Computed values

- baddeleyite-type hafnium(IV) oxide, point defect As<sub>Hf</sub>, charge -2, spin 1/2, about C1 symmetry, nucleus: O with 3 Hf at 2.04 to 2.14 Å, 3.31 Å from the atom with the most spin: HSE06 hybrid DFT (remark: this charge is never the stable one) principal component of A(¹⁷O) with the smallest absolute value -10.1 MHz, principal component of A(¹⁷O) with the second-largest magnitude -10.3 MHz, oxygen-17 hyperfine interaction tensor eigenvalue farthest from zero -19.2 MHz, core spin-polarisation contribution to A<sub>iso</sub>(¹⁷O) 2.12 MHz
- low quartz (silicon(IV) oxide), nearest-neighbor Va<sub>O</sub>–As<sub>Si</sub> pair, charge 0, spin 1/2, about C1 symmetry, nucleus: O with 2 Si at 1.62 Å, 1.62 Å from the atom with the most spin, the higher in isotropic coupling's size of 2 such: HSE06 hybrid DFT principal component of A(¹⁷O) with the smallest absolute value -49.7 MHz, principal component of A(¹⁷O) with the second-largest magnitude -50.8 MHz, oxygen-17 hyperfine interaction tensor eigenvalue farthest from zero -83.6 MHz, core spin-polarisation contribution to A<sub>iso</sub>(¹⁷O) 7.88 MHz